## HfGe2SiO8 (Pmmm), +1.5% uniaxial strain along [001], other dimensions held
PBEsol results
hole mass (harmonic mean over directions): 1.799 m_e
uniaxial stress, positive in tension: 7.290 GPa

## cubic HfO2 (Fm-3m), at 3 GPa
r2SCAN results
hole mass (harmonic mean over directions): 0.709 m_e

## monoclinic ordered CdTe0.5Se0.5 (Cm, No. 8), -3% strain applied along the [010] axis
r2SCAN results
hole mass (harmonic mean over directions): 0.238 m_e
energy relative to the unstrained cell: 4.046 meV/atom
uniaxial stress, positive in tension: -1.285 GPa

## zinc-blende AlP (F-43m, No. 216)
PBEsol results
hole mass (harmonic mean over directions): 0.345 m_e

## rhombohedral ordered Ge0.3Si0.7 (R3m, No. 160)
PBEsol results
hole mass (harmonic mean over directions): 0.157 m_e

## InScN2 (P3m1)
PBEsol results
hole mass (harmonic mean over directions): 0.926 m_e

## orthorhombic Ta2O5 (Cmmm, No. 65), biaxially strained by +0.5% in the (100) plane
r2SCAN+rVV10 results
hole mass (harmonic mean over directions): 2.125 m_e
energy relative to the unstrained cell: 0.980 meV/atom
mean in-plane stress, positive in tension: 2.547 GPa

## monoclinic ordered WS0.25Se1.5Te0.25 (Cm, No. 8)
r2SCAN results
hole mass (harmonic mean over directions): 0.884 m_e

## monoclinic ordered CdS0.25Se0.25Te0.5 (Pm, No. 6), pressurized to 1.5 GPa
LDA results
hole mass (harmonic mean over directions): 0.417 m_e

## tetragonal Li2PbSb2O7 (I4/mmm, No. 139)
r2SCAN results
remark: doubtful
hole mass (harmonic mean over directions): 1.372 m_e

## CsAuF2 (R-3m)
PW91 results
remark: doubtful
hole mass (harmonic mean over directions): 2.246 m_e

## rhombohedral ordered Sc0.625Al0.375N (R-3m, No. 166), pressurized to 8 GPa
r2SCAN results
hole mass (harmonic mean over directions): 0.446 m_e